compound, space group, case, theory, remark, result
Y6CTe3S2, C2/m, -, DFT (r2SCAN), -, average Bader charge of Y 1.70 e; average Bader charge of C -2.52 e; average Bader charge of Te -1.41 e; average Bader charge of S -1.72 e
SrCoGe, P4/nmm, -, r²SCAN+rVV10, -, cobalt 3d occupation number per atom 7.9; Co 3d-band center vs. EF (occupied states) -2.12 eV; germanium 4s occupation number per atom 1.6; Ge 4s-band center vs. EF (occupied states) -8.71 eV; germanium 4p occupation number per atom 3.5; Ge 4p-band center vs. EF (occupied states) -2.72 eV
TiNbB4, I-4m2, -, DFT (r2SCAN), "metallic, and in good metals electrons carry most of the heat", B/G ratio 1.15; speed of longitudinal sound waves 10.3 km s⁻¹; shear wave velocity 6.57 km s⁻¹; average sound velocity 7.23 km s⁻¹; θ_Debye 1040 K; minimum phonon thermal conductivity 3.1 W/m-K
AgAl5, P4/mmm, -, DFT (r2SCAN), -, average Bader volume of Ag 20.0 Å3; average Bader volume of Al 15.4 Å3
AmS2Cl2, C2/m, -, r²SCAN+rVV10, -, electron effective mass along b 2.9 m₀; electron eff. mass (14° off the (100) normal) 3.3 m₀; electron m* at 14° relative to the c axis 17 m₀
C12H11N3O7, P-1, -, r²SCAN+rVV10, -, energy separation ΔE to the next valence band 0.05 eV
La3TiBi5, P63/mcm, -, r²SCAN+rVV10, -, absorption cross section per unit volume of a small sphere in water from 400 to 700 nm 13 μm²/μm³; absorption cross section per unit volume of a small sphere in water from 700 to 1350 nm 4.7 μm²/μm³
EuSbO2Br, Cmcm, 151Eu Mössbauer resonance, DFT (r2SCAN), -, chemical isomer shift of europium with respect to EuF3 -13.5 mm/s; Eu quadrupole interaction eQV_zz 6.58 mm/s; principal component of the electric field gradient at the europium site 5.23 ×10²¹ V/m²; EFG asymmetry (Eu) 0.19